DFT results

a bilayer of α-In2Se3 (fourfold side down) midway between AbBcA BcCaB and AbBcA CaAbC stacking, sites lettered from the bottom, anions in capitals | rev-vdW-DF2 (remark: not checked against measurements; rough, as the gap is nearly or fully closed; a layer's own planes slip at some shifts, so it may keep its form only by symmetry; sensitive to the choice of valence shells) | energy relative to AbBcA BcCaB stacking 29.35 meV per unit cell | interlayer gap Δz between the interfacial atomic planes 3.114 Å